Computed values

crystal	space group	system	functional	remark	result
atomic N adsorbed on clean Mo(110)	-	coverage of 0.89 nm⁻²	vdW-DF2	the same calculation in r2SCAN+rVV10 missed its lab check	electronic adsorption energy ΔE_ads, exothermic negative -6.57 eV; E_ads (vs. ½ N2) -1.45 eV
amorphous InGaZnO4	-	O atom (bonded to 1 In, 1 Ga and 1 Zn at 1.83 to 2.14 Å), melt-quench model no. 8, without defects	HSE06 on r²SCAN geometries	such values missed their lab check; a learned potential made the glass	electric quadrupole coupling constant C_Q of the O-17 nucleus 4.90 MHz
splitting of adsorbed CCHC into adsorbed CCC and one hydrogen adatom on the silicon-terminated (210) face of TiSi (axis lengths b < c < a)	-	-	optB88-vdW//rev-vdW-DF2	not checked against measurements	reaction energy at infinite separation of the adsorbed species 0.53 eV
gas-phase reaction [InEt3]2 → 2 InEt3	-	-	ωB97M-V//PBE0-D3(BJ)	the dimer is a loose pair	enthalpy change of dissociation at 298 K 50.0 kJ/mol; Gibbs free energy of reaction at 298 K and 1 bar -15 kJ/mol; Gibbs free energy of reaction at 500 K and 1 bar -59 kJ/mol; Gibbs free energy of reaction at 700 K and 1 bar -101 kJ/mol
gaseous AsH2(SiH3)	-	name: (silyl)arsine	CCSD(T)//ωB97X-D3(BJ)	not checked against measurements	vertical ionisation energy (VIE) 9.76 eV; AIE 8.89 eV
alpha-alumina	-	Ge_Al, q = -1, defect density 1×10²⁰ cm⁻³, without phonon-carrier scattering, orientational average	HSE06 (partly with r²SCAN force constants) + T-matrix and Boltzmann transport	the same calculation in r2SCAN missed its lab check on dopants that give free carriers; the defect's scattering is probably a little low	κ_lat at room temperature with the defect modeled as a pure force-constant perturbation 30.3 W/m·K
initially bare Ni(111), after adsorbing 1.6 S per nm²	-	0.62 nm² cell	r²SCAN+rVV10	from a provisional projection; its electronic state is in doubt	mean ICOHP per S–Ni bond for S adsorbed in an fcc hollow and coordinated to 3 Ni -2.81 eV; ICOBI_avg(S–Ni) for fcc-hollow S adatoms each bound to 3 Ni 0.45
Ir(EtCp)(cod) adsorbed on Ir(111)	-	cod: 1,5-cyclooctadiene	detailed balance with unit sticking on optB88-vdW//rev-vdW-DF2	the same calculation in rev-vdW-DF2 missed its lab check on binding energies	log10 k_des(200 °C) in s⁻¹ 3.2; log10 k_des(300 °C) in s⁻¹ 5.8; log10 k_des(400 °C) in s⁻¹ 7.5
[Zr(H3SiO4)(OH)3(H2O)2](aq) + H4SiO4 ⇌ [Zr(H3SiO4)2(OH)2(H2O)3](aq)	-	ligand, in any protonation state: silicate	r²SCAN-D4/SMD//B3LYP-D4 with 12 explicit outer waters	not checked against measurements, and ωB97M-V/SMD's mean absolute error on binding constants is 1.8 log units	base-10 logarithm of the equilibrium constant at 25 °C -1.3
amorphous InGaZnO_x (In/Ga/Zn molar ratio 4/1/1)	-	O atom (bonded to 2 In and 1 Zn; 3.72 Å from the defect) at interstitial H (charge +1; as a hydroxyl; nearest metals Zn at 2.4 Å, In at 2.5 Å, In at 2.6 Å, In at 2.7 Å and In at 2.7 Å)	DFT (r2SCAN)	such values missed their lab check; a learned potential made the glass	electric quadrupole coupling constant C_Q of the O-17 nucleus 4.44 MHz; EFG asymmetry parameter η 0.26
Si in place of one N atom 2.4 Å below the N-terminated ε-TaN(10-11) surface	-	-	RPBE on rescaled rev-vdW-DF2 geometries	the same calculation in rev-vdW-DF2 missed its lab check on pure metals	substitution energy (Si taken from solid Si, N returned to gaseous NH3 minus 3/2 H2) 4.51 eV; energy change on moving the impurity to this site from an equivalent site 4.8 Å below the surface -0.41 eV
formation of a rearranged RuH3⁺ ion via e⁻ + RuH4 → RuH3⁺ + H + 2e⁻ in the gas phase	-	-	ωB97M-V//ωB97X-D3(BJ)	not checked against measurements	thermochemical threshold Eth(0 K) 10.52 eV
gallium-doped AlN, rocksalt phase, doping level 16.7% of cation sites	-	zero stress, one Al40Ga8N48 special quasirandom structure (SQS)	DFT (r2SCAN)	the same calculation in r2SCAN+rVV10 missed its lab check	E − Ewz 470.5 meV per formula unit
orthorhombic Hf0.5Zr0.5O2(100) on amorphous SiO2	-	O atom (bonded to 2 Hf at 2.11 to 2.23 Å and 2 Zr at 2.13 to 2.22 Å; 2.4 Å from the defect's centre; 5.0 Å into the orthorhombic Hf0.5Zr0.5O2 from the interface) at an O vacancy (charge -2; 5.7 Å into the orthorhombic Hf0.5Zr0.5O2 from the interface) in a stack	r²SCAN ΔSCF on HSE06 geometries	atoms' shifts narrowly missed their lab check; one small model of the interface; the alloy is an ordered stand-in	core-level O 1s binding-energy shift (relative to the mean line inside the orthorhombic Hf0.5Zr0.5O2 without the defect) -0.17 eV
one tungsten atom incorporated on the iridium sublattice of IrAl at 2.3 Å below the Al/Ir-terminated (110) face	-	-	BEEF-vdW on rescaled rev-vdW-DF2 geometries	the same calculation in rev-vdW-DF2 missed its lab check on pure metals	substitution energy E_sub (W on the Ir site, elemental solid reference states) 2.95 eV; energy change on moving the impurity to this site from an equivalent site 4.4 Å below the surface -0.01 eV
CaPtP	Pmc21	relaxed using the r2SCAN functional, a the shortest axis and b the longest	DFT (PBEsol)	it has a gap, or nearly one, in some functional, so may be no metal	specific Sharvin conductance, (111) plane 0.0560 ×10¹⁵ S/m²